Calculated properties

MgHgZnTe₃ [P2]
functional: HSE
lattice constant a: 4.410 Å
lattice constant b: 10.15 Å
lattice constant c: 4.411 Å
density: 6.398 g/cm³
mean distance to the nearest neighbour: 2.766 Å
mean distance from Hg to its 4 nearest neighbours: 2.862 Å